DFT results

| compound | space group | system | functional | density of states within about 0.2 eV of the Fermi level [states/eV per atom] |
|---|---|---|---|---|
| D023 ZrAl$_3$(100) slab | I4/mmm | 6.0 Å film | r2SCAN meta-GGA | 0.612 |